Computed values

1. orthorhombic Si8GeCSn6 [#38]: DFT-PBEsol (remark: doubtful: it includes the strain energy of another functional's geometry) formation energy referenced to the Pmm2 phases of Si4GeSn3 and Si4CSn3 -7.474 meV per atom